Simulation summary

amorphous ZrO2, reaction Zr-O + HCl → Zr-Cl + H-O of one molecule with one Zr-O bond, at one 2.02 Å bond picked as typical, with the attacked Zr bonded to 7 O, and the leaving O to 3 Zr at angles of 107° and 145° to the bond; PBE0-D3(BJ) on r2SCAN+rVV10 geometries (remark: a learned potential made the glass; the molecule falls apart with no barrier; the attacked bond doesn't fully break); calculated zone-centre energy gap of the cell at the product geometry 5.95 eV
isolated Mo adatom on Ru(10-10); PBEsol (remark: the same calculation in r2SCAN+rVV10 missed its lab check on barriers); activation energy for adatom hopping along the easiest direction 0.399 eV; second-lowest directional hopping barrier for surface diffusion 1.190 eV; exchange diffusion barrier with a surface atom 1.758 eV
the first transition state in the aqueous cleavage of the Si-Ge bond of Si(GeH3)2F-GeH3 (a cluster model of SiGe) by OH⁻, 3 further explicit waters, etchant at 1 mol/L, associative path; at this point: Si-O forms and 2 H transfers; ωB97M-V/SMD//B3LYP-D4; Si-Ge Wiberg bond order (bond to the leaving group) 0.96; central Si atomic charge (IAO) 0.66 e; IAO atomic charge on the departing Ge atom 0.22 e; forming-bond Si–O Wiberg index 0.13
[Fe(CH3N5)2(OH)2(H2O)2]+ in aqueous media, distorted octahedral, sextet, ligand bound by 2 ring N, protonated at ring N ×2; ligand, in any protonation state: 5-aminotetrazolate; B3LYP-D4/C-PCM with no outer waters; O–H distance for the bond involving the most positive hydrogen atom 0.972 angstrom; E_ZPE 541.7 kJ mol⁻¹; number of atoms directly bonded to the iron atom 6
unmodified molybdenum (110), ordered monolayer of the alkyne C8H6 (R-C≡CH → RCC* + ½ H2, R = phenyl), surface density 4.77 molecules per nm², 2 in each cell; rev-vdW-DF2 (remark: not checked against measurements); SAM formation energy per molecule vs the unfunctionalized surface and gas-phase precursor (negative if exothermic) -3.65 eV; monolayer formation energy per unit area from the uncoated surface and the gas (negative if favourable) -17.4 eV/nm²; surface work function prior to functionalisation 4.82 eV
NH2/NH-terminated amorphous Si3N4 (4.3 NH2/nm², 4.3 NH/nm²), MoCl5 adsorbed on a full inhibitor layer of acetylacetone (enol) (bound by Hacac + NH2* → C5H7O2* + NH3; 3.4 per nm²), less one molecule per cell,, lateral cell area 1.16 nm², under 10 Pa of gas; transition-state theory on optB88-vdW//r2SCAN+rVV10 (remark: not checked against measurements; one patch of a glass that a learned potential made; the slab has a lower form; with estimated vibrations); log₁₀ of the equilibrium fractional surface coverage of the undissociated molecule at 400 °C, reactions excluded -3.4
*Ta(CH3O)5 → *Ta(CH3O)4 + *CH3O on the Al-terminated (110) facet of Al3Ta; optB88-vdW//rev-vdW-DF2 (remark: this method puts whole depositions too far uphill); ΔE_rxn (species adsorbed separately) -0.15 eV
α-PbO2-type TiO2 with 2 Sc for Ti and 2 Cl for O in 8 formula units, lowest arrangement found, stress-free; r2SCAN+rVV10 (remark: this method missed its lab check; the α-PbO2-type cell is partly reconstructed; these methods wrongly put other TiO2 phases below rutile; the α-PbO2-type cell's phonons weren't tested); E_rel (rutile reference) -10.0 meV per formula unit